Computed values

ordered MoP<sub>1.5</sub>As<sub>0.5</sub> (Cm, #8) by PET-OMAD-S (machine-learned potential) -> E<sub>f</sub> -0.5 eV/atom
Sn5SSe4 (C2/m), (100) surface, 18.1 Å film by DFT (LDA) (remark: doubtful: the cells may differ in a second way, such as a distortion that only some of them made, so their differences needn't come from the stated change) -> calculated energy gap 0.0 eV
ScOBr (Pmmn), sheet, 3 layers by r2SCAN+D3(BJ) -> conduction band minimum below the vacuum level 3.9 eV
Y<sub>3</sub>AlN (Pm-3m, #221) by hybrid DFT (HSE06) -> electronic density of states near the Fermi level (within about 0.4 eV) 0.344 states/eV per atom
CsVF3 (Pm-3m) by LDA+U -> maximum atom-resolved spin moment 2.732 μ_B
Ca3RhZn3 (P-1), neutral Ca vacancy (7-fold site), 28-atom cell, from the pure elements by hybrid DFT (HSE06) (remark: doubtful: it includes the strain energy of another functional's geometry) -> defect formation enthalpy ΔH<sub>f</sub> 0.7 eV
Ba<sub>2</sub>YPd<sub>3</sub>Sb<sub>4</sub> (C222, #21), lithium on the palladium site (4-fold site), 1 in every 9 substituted by DFT-PBEsol -> substitutional energy -0.1 eV
Cd5STe4 (R3m) by DFT (r2SCAN) -> volume 33 Å³/atom